substitutional Cl on the O site in amorphous Ga-Zn-O (Ga:Zn = 2:1), at an O site originally bonded to Ga at 1.83 Å, Ga at 1.84 Å, Zn at 2.02 Å
functional: HSE06 (relaxed in HSE06)
remark: a learned potential made the glass; not checked against measurements; one site in one model; includes a lasting rearrangement of the glass
reaction energy of filling the O vacancy (negative if favourable) (from ½Cl2, charge 0 when empty and +1 when filled, Fermi level at the conduction band minimum): -1.57 eV